Computed values

r²SCAN run on trigonal Y₃AgIn₅ (P31m), neutral In vacancy (12-fold site), 27-atom supercell, referenced to the pure elements finished: defect formation enthalpy ΔHf = 1.2 eV
LDA run on trigonal YTlGeBr₆ (P312), (11-20) facet, film thickness 3.6 Å (remark: doubtful: it includes the strain energy of another functional's geometry) finished: surface energy per unit area = 0.3 J m-2
GGA-PBEsol run on cubic TaCo₂In (Fm-3m), (110) facet, film thickness 4.3 Å finished: magnetic moment per atom = 0.0 μB/atom
GGA-PBEsol run on orthorhombic Sr₄Mg₂In₆Al₇Cd (Amm2), pair in the middle configuration (remark: doubtful) finished: pair interaction energy (negative = attractive) = 0.057 eV
r2SCAN+D3(BJ) run on monoclinic mercury(I) sulfate (P2/c) finished: E_f = -1.1 eV/atom; vs experiment: formation enthalpy -743.1 kJ/mol (monoclinic, 298 K)
rVV10 run on tetragonal Cu₂MoSe₄ (I-42m) finished: directional harmonic mean hole mass ⟨1/mh*⟩⁻¹ = 0.708 m₀, G_Hill = 17.81 GPa, Young's modulus (Voigt–Reuss–Hill average) = 44.68 GPa, elastic constant C11 = 89.65 GPa, elastic constant C12 = 15.17 GPa
GGA-PBEsol run on rhombohedral Hf₂InN (R3m), neutral Hf on the In site, 28-atom supercell finished: D(E) averaged from about 0.4 eV below to about 0.4 eV above EF = 0.441 states/eV per atom
r²SCAN run on orthorhombic Sc₇Ge₂Te₂ (Imm2), (010) facet, film thickness 13.7 Å finished: surface energy per unit area = 1.5 J m-2
SevenNet-0 (machine-learned potential) run on rhombohedral SrNiCuSi (R3m) (remark: without LO-TO splitting) finished: highest Γ-point phonon frequency = 344 cm^-1
HSE run on orthorhombic Pb₃SnSSe₃ (Amm2), neutral Sn vacancy, 32-atom supercell, referenced to the pure elements finished: defect formation enthalpy ΔHf = 1.2 eV
r²SCAN run on rhombohedral KInSbH (R3m) finished: unit cell dimension a = 4.568 Å, c = 19.46 Å
LDA run on monoclinic Pb₇S₃Se₃Te (Cm), neutral Te on the Pb site (site 3 of 7), 42-atom supercell, referenced to the pure elements (remark: doubtful: it includes the strain energy of another functional's geometry) finished: defect formation enthalpy ΔHf = 2.0 eV
HISS run on Rb2AuCuTe2, (100) film, about 8 Å thick (on the ordered crystal's own axes), with K for the outermost Rb finished: calculated minimum direct band gap = 2.403 eV
GGA-PBEsol run on tetragonal BaYAg₂ (P4/mmm) finished: D(E) averaged from about 0.2 eV below to about 0.2 eV above EF = 0.837 states/eV per atom, mean Fermi velocity ⟨vF⟩ = 4.258 10⁵ m/s, G_Hill = 20.25 GPa, Young's modulus (Voigt–Reuss–Hill average) = 52.80 GPa, elastic constant C11 = 65.87 GPa, elastic constant C12 = 35.19 GPa
r²SCAN run on orthorhombic KCuHfS₃ (Cmcm), neutral Cu on the Hf site, 36-atom supercell, referenced to the pure elements finished: defect formation enthalpy ΔHf = 6.6 eV
GGA-PBEsol run on CoNiGe2 (Pmn21), (010) surface, 10.6 Å film finished: D(E) averaged from about 0.2 eV below to about 0.2 eV above EF = 0.800 states/eV per atom